DFT results

Crystal  Case  Theory  Zero-point vibrational energy correction to the barrier from the adsorbed state [eV]  ZPE correction to the transition-state energy (vs. separated reactants) [eV]  Zero-point correction to the adsorption energy before reaction [eV]
ZnF<sub>2</sub>(110) slab with one more ZnF<sub>2</sub> unit  ligand transfer F* + BCl3 → Cl* + BFCl2, which hands Cl to the added Zn atom (originally bonded to 5 F), 1.65 nm² cell  r²SCAN+rVV10  -0.01  0.02  0.03